r²SCAN run on SrCaAuBi [F-43m, no. 216] finished: lowest optical phonon frequency at Γ (imaginary shown as negative) = 37.13 cm-1
GGA-PBEsol run on La6BiSe12 [R-3] finished: lowest optical phonon frequency at Γ (imaginary shown as negative) = 41.87 cm-1
GGA-PBEsol run on kotulskite (PdTe) [P63/mmc, no. 194] finished: lowest optical phonon frequency at Γ (imaginary shown as negative) = 76.27 cm-1
revTPSS run on Co2CuAl [Fm-3m] finished: N(E) within ~0.2 eV of E_F = 1.107 states/eV per atom, average band velocity magnitude at E_F = 2.228 10⁵ m/s, spin polarization near E_F = -76.50 %, largest atomic spin magnetic moment = 0.642 μ_B